DFT results

Within r²SCAN+rVV10, a surface Cu atom (bonded to 9 Cu, and to Zn of the adsorbate; level with the adsorbate-free surface's top heavy atom; one of 3 alike) beside reacted ZnEt2 (split into C2H5Zn (on Cu) and C2H5 (on Cu)) on bare (111)-oriented copper surface (coverage 0.67 per nm²) (remark: other products may be lower) is found to have a shortest Cu–Cu bond length of 2.49 angstrom, an upper end of the Cu–Cu bond-length range of 2.53 angstrom and a distance from surface Cu to the bonded Zn atom of the adsorbate of 2.48 angstrom.